r2SCAN predicts that a perfect crystal of L12 Al3Sc (pulled normal to (210) at 0 K with the lateral lattice held and no shear, in its smallest cell, which allows no slip) has a mean lateral stress (at the highest normal stress, tension positive) of 7.5 GPa.